Simulation summary

formula & symmetry & method & lowest optical phonon frequency at Γ (imaginary shown as negative) [1/cm] \\
\hline
scandium sesquitelluride (Sc$_{2}$Te$_{3}$) & C2/m & GGA-PBEsol & 64.79 \\